## In₂Au₂Sn₃ (I4/mmm), uniaxial strain ∥ [010]: +0.5%
PBEsol results
density of electronic states g(E) within roughly 0.2 eV on either side of the Fermi level: 0.410 states/eV per atom

## KAgCl3 (R-3c), +1.6% biaxial strain in the (0001) plane, other dimensions held
LDA results
density of electronic states g(E) within roughly 0.2 eV on either side of the Fermi level: 0.296 states/eV per atom
elastic strain energy: 4.270 meV atom⁻¹
direction-averaged in-plane stress σ_ip (positive for tension): 1.741 GPa

## YbScRh₂Te₂ (P4̄m2)
HSE06 results
density of electronic states g(E) within roughly 0.2 eV on either side of the Fermi level: 0.375 states/eV per atom

## Ba₃Sr₅Mg (Imm2), (010)-plane biaxial strain: +1.5%, cell clamped out of plane
r2SCAN results
density of electronic states g(E) within roughly 0.2 eV on either side of the Fermi level: 1.083 states/eV per atom
elastic strain energy: 1.745 meV atom⁻¹
direction-averaged in-plane stress σ_ip (positive for tension): 0.369 GPa